Simulation summary

When a C atom (in C3H8AlO2; bonded to H, O and 2 C) of the adsorbed product of the step O-AlMe(OiPr)* + H2O → O-Al(OH)(OiPr)* + CH4 (earlier: AlMe2(OiPr) monomer binds at O-H and loses Me as CH4) on InGaZnO<sub>4</sub> (amorphous, 6.9 surface OH per nm²) (areal coverage of 0.86 per square nanometer) is calculated with r²SCAN ΔSCF on r²SCAN+rVV10 geometries (remark: its lab check passed, but had no case like this; one small patch, and a learned potential made the glass; the surface is metastable, as it has a lower form; the product may have lower forms), the C 1s XPS peak position on a binding-energy scale zeroed at the adsorbate-free surface's vacuum level and calibrated with one measured line is 291.46 eV. We ran PBE0-D3(BJ)/SMD//B3LYP-D4 on the SiF<sub>3</sub>-N(SiH<sub>3</sub>)<sub>2</sub> + HCl reaction in water (Si–N bond breaking, silicon nitride cluster model) (1 M pre-complexed etchant, +3 explicit H2O, associative route) (remark: this method missed its lab check; ωB97M-V's Si-N barriers are far below those from measured etch rates) and found that its Gibbs free energy barrier at 25 °C (largest rise from the reactants or any preceding minimum) is 57.7 kJ mol⁻¹ and its log10(k<sub>Eyring</sub>/s⁻¹) per bond at 25 °C with 1 mol/L pre-associated etchant is 2.7. We ran a mean-field microkinetic model on optB88-vdW//rev-vdW-DF2 (worse than guessing on published processes) on thermal ALD of Ir on Ir(111) from Ir(C2H4)2(acac), then HI, then H2 (doses: 10 Pa for 2 s then 100 Pa for 10 s then 100 Pa for 10 s, with 5 s purges, acac: acetylacetonate) (remark: this model missed its lab check; the model has no sink for the precursor's carbon, so any that stays limits growth; no growth of Ir, with solid C favoured; that may be false, as this functional puts deposition too far uphill; not yet steady) and found that its net number of Ir atoms deposited per unit area per cycle at 100 °C is 0.041 atoms/nm². When a defect pair of an oxygen interstitial and silicon on the hafnium site in ferroelectric orthorhombic HfO<sub>2</sub> (minimum-energy configuration at every charge state) is calculated with DFT (r2SCAN) (remark: not checked against measurements), the defect relaxation volume in charge state -2 at E<sub>F</sub> = E<sub>VBM</sub> is 8.6 Å3, the relaxation volume in charge state -2 with the Fermi level at the conduction band minimum is 5.0 Å3, the formation energy shift per percent of tensile biaxial (001) strain, q = -2, at E<sub>F</sub> = E<sub>V</sub> is -15 meV/% and the slope of defect formation energy vs. tensile strain, uniaxial stress along [100], charge -2, Fermi level at the valence band edge is -9 meV/%. We ran HSE06 ΔSCF on r²SCAN+rVV10 geometries on a C atom (bonded to 3 H and N; one of 2 alike) of intact adsorbed 1,3-dimethylimidazol-2-ylidene on SiO<sub>2</sub> (amorphous, 4.1 surface OH per nm²) (areal coverage of 0.69 per square nanometer) (remark: its lab check passed, but had no case like this; one small patch, and a learned potential made the glass; the surface is metastable, as it has a lower form; at best metastable, as a reacted form is lower) and found that its C 1s XPS peak position on a binding-energy scale zeroed at the adsorbate-free surface's vacuum level and calibrated with one measured line is 292.27 eV. When V_O–H complex near the a-HfO<sub>2</sub>/a-InGaZn<sub>4</sub>O<sub>7</sub> interface (2.7 Å from interface 1 on the amorphous InGaZn<sub>4</sub>O<sub>7</sub> side) is calculated with DFT (r2SCAN) (remark: one site in one model; includes a wider rearrangement of the stack; a lower structure may be missing; the passivant doesn't stay bonded at the defect; binding against interstitial H probably comes from the glass's unlike sites, not an attraction; not checked against measurements), the H binding energy relative to interstitial H 5.8 Å into a-InGaZn<sub>4</sub>O<sub>7</sub>, positive if bound, E<sub>F</sub> at midgap of a-InGaZn<sub>4</sub>O<sub>7</sub> is 0.33 eV. When the reaction Ru(C6H6)(chd)* → Ru(chd)* + C6H6* on Ru(0001) precovered with 3.8 NH per nm² (1.59 nm² cell, chd: 1,3-cyclohexadiene) is calculated with harmonic transition-state theory on r²SCAN+rVV10//rev-vdW-DF2 (remark: the same calculation in rev-vdW-DF2 missed its lab check on clean surfaces' barriers; the path may rise further; only an estimate, as no saddle converged; may be too fast, as any rise to the separated fragments isn't counted), the log10 of the rate constant of the forward reaction in s⁻¹ at 200 °C is 2.2, the log10 of the rate constant of the forward reaction in s⁻¹ at 300 °C is 4.0 and the log10 of the rate constant of the forward reaction in s⁻¹ at 400 °C is 5.3. When the SiH<sub>2</sub>(OH)-GeH<sub>3</sub> cluster model of SiGe at the second transition state of Si–Ge cleavage by F⁻(aq) (3 further explicit waters, etchant at 1 mol/L, associative path; at this point: Si-Ge breaks) is calculated with ωB97M-V/SMD//B3LYP-D4, the Wiberg index of the scissile Si–Ge bond to the leaving group is 0.28, the IAO charge on the central Si atom is 1.34 e and the IAO charge on the leaving Ge is -0.31 e. We ran DFT (r2SCAN) on V_O near the SiO<sub>2</sub>/4H-SiC interface, polar (0001) and (000-1) faces (0.9 Å into the amorphous SiO2 from interface 1, the Si face, (0001), of 4H-SiC against SiO2, total charge 0, reaction: Si-Si + H2O → Si-OH + H-Si) (remark: one path at one site in one model; the bonds that change differ from those named; an end point may not be fully relaxed; not checked against measurements) and found that its relative energy of the initial state (zero: separated neutral site and H<sub>2</sub>O gas molecule) is -0.38 eV and its energy of the final state with respect to the neutral site plus free H<sub>2</sub>O is -0.63 eV. When the reaction Ru(dmbd)(CO)* → Ru(CO)* + dmbd* on Al-terminated RuAl(100) (dmbd: 2,3-dimethylbutadiene) is calculated with optB88-vdW//rev-vdW-DF2 (remark: this method puts whole depositions too far uphill), the surface reaction energy ΔE, each adsorbate in its own cell is 0.66 eV. When the band of the symmetric N-H stretch of hydrogen-bonded NH2 bonded to Si (one mode per cell) at the reacting site after the step N-H* + MoCl5 → N-MoCl4* + HCl on β-Si3N4(0001) with 6.0 NH2 and 6.0 NH per nm² (1.5 nm² cell) is calculated with DFT (PBEsol) (remark: not checked against measurements; the product may have lower forms), the infrared intensity per cell for polarization perpendicular to the surface is 3.5 km/mol. When Si on In's site in free-standing monolayer InSe is calculated with rev-vdW-DF2, the equilibrium charge state at midgap is 1 e.